Calculated properties

## tetragonal As2CaSi in No. 122
DFT (r2SCAN) results
remark: signs depend on the cell's orientation
r63^el: -1.38 pm/V
r41^el: -1.50 pm/V

## orthorhombic Al2SSe2 in No. 44
r2SCAN and r2SCAN+rVV10 results
remark: signs depend on the cell's orientation
r51^el: 1.30 pm/V
r23^el: -1.57 pm/V
r42^el: -1.60 pm/V
r13^el: 1.24 pm/V
r33^el: 0.51 pm/V

## cubic AlGa3P4 in No. 215
DFT (r2SCAN) results
remark: signs depend on the cell's orientation
r41^el: -1.78 pm/V

## SnGe4O9 in C2
DFT (r2SCAN) results
remark: signs depend on the cell's orientation
r61^el: -0.29 pm/V
r63^el: -0.04 pm/V
r22^el: -0.25 pm/V
r41^el: -0.03 pm/V
r43^el: 0.02 pm/V
r12^el: -0.29 pm/V

## tetragonal AgCd2GaS4 in No. 121
DFT (r2SCAN) results
remark: signs depend on the cell's orientation
r41^el: 1.55 pm/V
r63^el: 1.51 pm/V

## monoclinic In4S4Si in No. 9
r2SCAN and r2SCAN+rVV10 results
remark: signs depend on the cell's orientation
r11^el: -1.12 pm/V
r31^el: -0.31 pm/V
r33^el: -1.24 pm/V
r21^el: 0.07 pm/V
r53^el: -0.27 pm/V
r42^el: 0.25 pm/V

## monoclinic Se2TeZn3 in No. 9
r2SCAN and r2SCAN+rVV10 results
remark: signs depend on the cell's orientation
r33^el: 2.91 pm/V
r21^el: 2.08 pm/V
r62^el: 2.07 pm/V
r11^el: -2.03 pm/V
r42^el: -1.46 pm/V
r23^el: -1.47 pm/V

## monoclinic LaO4Y in No. 8
DFT (r2SCAN) results
remark: signs depend on the cell's orientation
r13^el: 0.66 pm/V
r53^el: -0.58 pm/V
r21^el: -0.11 pm/V
r62^el: -0.11 pm/V
r31^el: -0.59 pm/V
r42^el: -0.20 pm/V

## rhombohedral Ag3F3O3W in No. 146
DFT (r2SCAN) results
remark: signs depend on the cell's orientation
r33^el: 1.44 pm/V
r51^el: -1.15 pm/V
r22^el: 0.74 pm/V
r13^el: -0.94 pm/V
r11^el: -0.62 pm/V
r41^el: 0.00 pm/V

## monoclinic Ge2S3Se in No. 8
r2SCAN and r2SCAN+rVV10 results
remark: signs depend on the cell's orientation
r11^el: -0.49 pm/V
r23^el: -0.27 pm/V
r33^el: -0.06 pm/V
r42^el: -0.40 pm/V
r53^el: -0.21 pm/V
r51^el: -0.06 pm/V

## monoclinic CaLaMgO6Ta in No. 7
DFT (r2SCAN) results
remark: signs depend on the cell's orientation
r42^el: -0.54 pm/V
r23^el: -0.54 pm/V
r51^el: 0.42 pm/V
r13^el: 0.41 pm/V
r11^el: -0.16 pm/V
r31^el: 0.13 pm/V

## cubic Mg4N12OP6 in No. 217
DFT (r2SCAN) results
remark: signs depend on the cell's orientation
r41^el: -0.80 pm/V